Simulation summary

With DFT-r2SCAN, we obtain for ThMn2Co3 (P6/mmm) a magnetic moment of 1.73 μ_B/atom.